Simulation summary

Within r²SCAN, In3 Pt2 (space group P-3m1) (along: 0 0 1) is found to have an ideal strength in tension of 6.9 GPa and a strain at ultimate tensile strength (UTS) of 8 %.